DFT results

ZrW3O8 in P-4m2
functional: DFT (PBE)
D_calc: 8.826 g/cm³
avg. NN distance rNN: 2.015 Å
a-axis lattice constant: 4.009 Å
lattice parameter c: 9.024 Å
average distance from the W site to its 6 nearest neighbors: 2.040 Å

ZrTi2N3 in I4/mmm, +2% biaxial strain in the (001) plane, other dimensions held
functional: LDA (VWN)
DOS near EF (about ±0.2 eV): 0.402 states/eV per atom

ordered In0.75Ga0.25Te0.5Se0.5 in #156, (0001) in-plane biaxial strain of +2.4%, no out-of-plane cell relaxation
functional: PET-OMAD-S+D3(BJ) (machine-learned potential)
strain energy: 8.542 meV atom⁻¹
average in-plane stress (σxx + σyy)/2 (tensile > 0): 1.837 GPa

intermetallic Au4CoIn2Sn in #25
functional: r2SCAN meta-GGA
DOS near EF (about ±0.2 eV): 0.905 states/eV per atom
spin polarization around the Fermi energy: -64.57 %
largest single-site spin moment (m_max): 2.109 μB

In2AlPAs2 in Imm2
functional: TASK
electron band mass: 0.12 m₀

TlBiSe2 (thallium bismuth selenide) in #166, at a pressure of 3 GPa
functional: r2SCAN meta-GGA
remark: doubtful: the gap is so narrow that the bands may be inverted
electron band mass: 0.10 m₀

Zr2NbCN2 in #44
functional: optB88-vdW
theoretical band-gap energy: 0.0 eV

Sn3Ge4S7 in #12
functional: DFT (PBE)
D_calc: 4.667 g/cm³
avg. NN distance rNN: 2.712 Å
a-axis lattice constant: 17.29 Å
cell parameter along the b axis: 3.955 Å
lattice parameter c: 9.796 Å
conventional unit cell angle β: 112.3 degrees

Sr2TiBiO6 (strontium titanium bismuth oxide) in #123
functional: vdW-DF2
remark: doubtful
DOS near EF (about ±0.2 eV): 0.057 states/eV per atom

Ga7P6As in R3m, +6.75% shear strain between [0001] and [1-100]
functional: DFT (PBE)
avg. NN distance rNN: 2.374 Å
shortest P–neighbor distance in the first coordination shell: 2.371 Å
first-shell P bond distance (max.): 2.406 Å

intermetallic TiVRe in #74
functional: PET-OMAD-S (machine-learned potential)
lowest zone-center optical phonon frequency (negative if imaginary): 135.2 1/cm

WMoS2Te2 in P3m1
functional: PBE+D3(BJ)
formation energy: -0.5 eV/atom

ordered Sn0.25Ge0.25Si0.5Se2 in #44
functional: r²SCAN+D3(BJ)
DOS near EF (about ±0.4 eV): 0.313 states/eV per atom

SnPbZrTiO6 in Pmm2
functional: DFT (PBEsol)
orientationally averaged effective hole mass (harmonic average): 0.480 m₀

Hf3NbO8 (hafnium niobium oxide) in #38, +2.25% (001) biaxial strain
functional: WC
strain energy: 19.71 meV atom⁻¹
average in-plane stress (σxx + σyy)/2 (tensile > 0): 12.80 GPa

ZrGeO4 in I-4m2
functional: DFT (PBE)
orientationally averaged effective hole mass (harmonic average): 5.802 m₀
GH: 50.64 GPa
Young's modulus (Voigt–Reuss–Hill average): 137.4 GPa
stiffness matrix element C11: 272.4 GPa
stiffness matrix element C12: 87.59 GPa